At the r2SCAN level, an In atom (bonded to 6 O at 2.10 to 2.33 Å) in a-InGaZnO (In:Ga:Zn = 2:2:1) (defect-free, melt-quenched sample 3) (remark: such values missed their lab check, which had only other elements; a learned potential made the glass) shows a QCC C_Q for In-115 of -151 MHz and a η (EFG) of 0.83.
According to HSE06 on r²SCAN geometries, an In atom (bonded to 6 O; to 7 O without the defect; 2.67 Å from the defect) at interstitial H (charge +1; as a hydroxyl; nearest metals Ga at 2.3 Å, Ga at 2.5 Å, In at 2.7 Å, In at 3.1 Å and In at 3.3 Å) in amorphous indium gallium oxide with an atomic In:Ga ratio of 2:1 (remark: such values missed their lab check, which had only other elements; a learned potential made the glass; includes a lasting rearrangement of the glass) has a QCC C_Q for In-115 of -212 MHz.
At the HSE06 on r²SCAN geometries level, an In atom (bonded to 5 O; 2.32 Å from the defect) at an O vacancy (charge +2; the missing O was bonded to 3 In; nearest metals In at 2.1 Å, In at 2.3 Å, In at 2.9 Å, Zn at 2.9 Å and Zn at 3.1 Å) in amorphous indium zinc oxide with an atomic In:Zn ratio of 1:5 (remark: such values missed their lab check, which had only other elements; a learned potential made the glass; includes a lasting rearrangement of the glass) shows a QCC C_Q for In-115 of -253 MHz.
At the LAK on r²SCAN geometries level, an In atom (neighbours O at 2.06, 2.11, 2.15, 2.21, 2.21 and 2.57 Å; nearest metal In at 3.20 Å; 2.77 Å from the defect) at interstitial H (charge +1; as a hydroxyl; nearest metals In at 2.6 Å, In at 2.6 Å, In at 2.8 Å, In at 2.8 Å and In at 3.5 Å) in In$_{2}$O$_{3}$ with an amorphous structure (remark: such values missed their lab check, which had only other elements; a learned potential made the glass; the sign means little, as η is near 1) shows a QCC C_Q for In-115 of 190 MHz and a η (EFG) of 0.97.
At the HSE06 on r²SCAN geometries level, an In atom (bonded to 5 O; to 6 O without the defect; 3.69 Å from the defect) at interstitial H (charge -1; as a hydroxyl; nearest metals Zn at 2.3 Å, In at 2.4 Å, In at 2.7 Å, In at 2.8 Å and In at 3.0 Å) in amorphous In-Ga-Zn oxide (In:Ga:Zn = 3:1:2) (remark: such values missed their lab check, which had only other elements; a learned potential made the glass; metals trap two of the electrons, and in HSE06 such forms are almost never as stable as charge +1; includes a lasting rearrangement of the glass) shows a QCC C_Q for In-115 of 156 MHz.
At the HSE06 on r²SCAN geometries level, an In atom (bonded to 6 O at 2.10 to 2.51 Å) in a-InGaZnO (In:Ga:Zn = 3:1:1) (defect-free, melt-quenched sample 2) (remark: such values missed their lab check, which had only other elements; a learned potential made the glass) shows a QCC C_Q for In-115 of -249 MHz.
At the LAK on r²SCAN geometries level, an In atom (bonded to 6 O; 3.88 Å from the defect) at an O vacancy holding one H (charge +1; as H on metal; the missing O was bonded to 1 In and 3 Zn; nearest metals Zn at 1.8 Å, In at 2.1 Å, Zn at 2.4 Å, Zn at 2.4 Å and In at 3.6 Å) in amorphous In-Ga-Zn oxide (In:Ga:Zn = 5:1:6) (remark: such values missed their lab check, which had only other elements; a learned potential made the glass) shows a QCC C_Q for In-115 of -158 MHz.
At the HSE06 on r²SCAN geometries level, an In atom (bonded to 6 O at 2.14 to 2.29 Å) in melt-quenched amorphous InGaZnO$_{4}$ (quench rate 3 K/ps) (defect-free, melt-quenched sample 8) (remark: such values missed their lab check, which had only other elements; a learned potential made the glass) shows a QCC C_Q for In-115 of 143 MHz.
At the r2SCAN level, an In atom (bonded to 5 O at 1.99 to 2.28 Å) in amorphous In-Zn oxide (In:Zn = 5:1) (defect-free, quenched sample 1) (remark: such values missed their lab check, which had only other elements; a learned potential made the glass; the sign means little, as η is near 1) shows a QCC C_Q for In-115 of 290 MHz and a η (EFG) of 0.93.
At the r2SCAN level, an In atom (with a share of the trapped electrons; neighbours O at 2.02, 2.08, 2.13 and 2.44 Å; nearest metal Zn at 2.72 Å; 2.02 Å from the defect) at an O vacancy (charge 0; the missing O was bonded to 1 In and 3 Zn; nearest metals Zn at 1.5 Å, Zn at 1.6 Å, In at 2.0 Å, Zn at 3.1 Å and Ga at 3.6 Å) in amorphous In-Ga-Zn oxide (In:Ga:Zn = 2:1:2) (remark: such values missed their lab check, which had only other elements; a learned potential made the glass; the sign means little, as η is near 1) shows a QCC C_Q for In-115 of 192 MHz and a η (EFG) of 0.95.
According to r2SCAN, an In atom (bonded to 6 O; 3.96 Å from the defect) at interstitial H (charge +1; as a hydroxyl; nearest metals Zn at 2.2 Å, In at 2.6 Å, In at 2.7 Å, In at 2.8 Å and In at 2.9 Å) in a-InGaZnO (In:Ga:Zn = 10:1:1) (remark: such values missed their lab check, which had only other elements; a learned potential made the glass) has a QCC C_Q for In-115 of 80 MHz and a η (EFG) of 0.54.
According to LAK on r²SCAN geometries, an In atom (bonded to 5 O and 1 H; to 5 O without the defect; 1.87 Å from the defect) at interstitial H (charge -1; as H on metal; nearest metals Zn at 1.7 Å, In at 1.9 Å, Zn at 2.6 Å, Zn at 2.8 Å and Zn at 3.2 Å) in amorphous In-Zn oxide (In:Zn = 1:3) (remark: such values missed their lab check, which had only other elements; a learned potential made the glass; usually not the lowest form at this charge) has a QCC C_Q for In-115 of 202 MHz.
According to LAK on r²SCAN geometries, an In atom (bonded to 5 O; 3.75 Å from the defect) at an O vacancy holding one H (charge +1; as H on metal; the missing O was bonded to 4 Zn; nearest metals Zn at 2.1 Å, Zn at 2.3 Å, Zn at 2.4 Å, Zn at 2.6 Å and Zn at 3.3 Å) in amorphous In-Ga-Zn oxide (In:Ga:Zn = 1:1:4) (remark: such values missed their lab check, which had only other elements; a learned potential made the glass; includes a lasting rearrangement of the glass) has a QCC C_Q for In-115 of -211 MHz.
According to LAK on r²SCAN geometries, an In atom (bonded to 6 O; 3.85 Å from the defect) at an O vacancy holding two H (charge 0; as two H on metals; the missing O was bonded to 1 Ga and 3 Zn; nearest metals Ga at 1.8 Å, Zn at 2.0 Å, Zn at 2.2 Å, Zn at 2.2 Å and Ga at 3.0 Å) in a-InGaZnO (In:Ga:Zn = 1:3:2) (remark: such values missed their lab check, which had only other elements; a learned potential made the glass; the sign means little, as η is near 1) has a QCC C_Q for In-115 of -283 MHz.
According to HSE06 on r²SCAN geometries, an In atom (bonded to 6 O; 3.91 Å from the defect) at an O vacancy (charge 0; the missing O was bonded to 1 In, 1 Ga and 1 Zn; nearest metals Zn at 1.5 Å, Ga at 1.7 Å, In at 2.1 Å, Ga at 2.9 Å and Zn at 3.5 Å) in a-InGaZnO (In:Ga:Zn = 2:1:1) (remark: such values missed their lab check, which had only other elements; a learned potential made the glass) has a QCC C_Q for In-115 of 103 MHz.
According to r2SCAN, an In atom (bonded to 6 O at 2.04 to 2.30 Å) in amorphous indium gallium oxide with an atomic In:Ga ratio of 3:1 (defect-free, melt-quenched sample 3) (remark: such values missed their lab check, which had only other elements; a learned potential made the glass) has a QCC C_Q for In-115 of 202 MHz and a η (EFG) of 0.78.
At the r2SCAN level, an In atom (bonded to 5 O; 3.64 Å from the defect) at an O vacancy holding one H (charge -1; as H on metal; the missing O was bonded to 3 In and 1 Zn; nearest metals Zn at 1.6 Å, In at 2.1 Å, In at 2.2 Å, In at 3.6 Å and In at 3.7 Å) in a-InGaZnO (In:Ga:Zn = 4:1:1) (remark: such values missed their lab check, which had only other elements; a learned potential made the glass; it may ionize in a larger cell; metals trap two of the electrons, and in HSE06 such forms are almost never as stable as charge +1; includes a lasting rearrangement of the glass; the sign means little, as η is near 1) shows a QCC C_Q for In-115 of 205 MHz and a η (EFG) of 1.
At the r2SCAN level, an In atom (bonded to 6 O at 2.09 to 2.38 Å) in amorphous In-Zn oxide (In:Zn = 1:1) (defect-free, quenched sample 2) (remark: such values missed their lab check, which had only other elements; a learned potential made the glass) shows a QCC C_Q for In-115 of 132 MHz and a η (EFG) of 0.81.
According to r2SCAN, an In atom (bonded to 5 O; 3.28 Å from the defect) at interstitial H (charge +1; as a hydroxyl; nearest metals Ga at 2.4 Å, Ga at 2.6 Å, In at 2.8 Å, Zn at 3.1 Å and In at 3.3 Å) in a-InGaZnO (In:Ga:Zn = 1:1:2) (remark: such values missed their lab check, which had only other elements; a learned potential made the glass) has a QCC C_Q for In-115 of -126 MHz and a η (EFG) of 0.84.